Computed values

Formula; Case; Functional; Remark; Result
amorphous SiO2 with 4.1 OH per nm²; "C atom (in a molecule with no bond to the surface; bonded to H, N and 2 C; one of 2 alike) of intact adsorbed SiH3(NiPr2), coverage 0.69 per nm²"; PBEsol ΔSCF on r2SCAN+rVV10 geometries; "not checked against measurements; one small patch, and a learned potential made the glass; the surface is metastable, as it has a lower form; at best metastable, as a reacted form is lower"; core-level C 1s binding-energy shift (relative to C bonded to H, N and 2 C in gaseous SiH3(NiPr2)) 0.12 eV
InGaZnO4 in the amorphous phase; "Zn atom (bonded to 4 O; to 5 O without the defect; 2.44 Å from the defect) at an O vacancy holding one H (charge +1; as H on metal; the missing O was bonded to 3 In and 1 Zn; nearest metals In at 2.1 Å, In at 2.3 Å, In at 2.4 Å, Zn at 2.4 Å and Zn at 3.0 Å)"; r2SCAN; "such values missed their lab check; a learned potential made the glass"; "⁶⁷Zn quadrupole coupling constant (C_Q) 22.2 MHz; quadrupolar asymmetry parameter ηQ 0.76"